{"formula": "CuAgN2C2O2", "sg": "C2/m", "xc": "HSE06+D3", "remark": "doubtful: the cell and its end members may not have kept one structure", "energy of mixing ΔE_mix (reference states: AgNCO and CuNCO, both in space group Cmcm) [meV/atom]": -9.745}